ωB97M-V//ωB97X-D3(BJ) run on gas-phase dissociative electron attachment e⁻ + BiPh2 → BiPh + Ph⁻ (remark: not checked against measurements) finished: thermochemical threshold energy at 0 K = 1.15 eV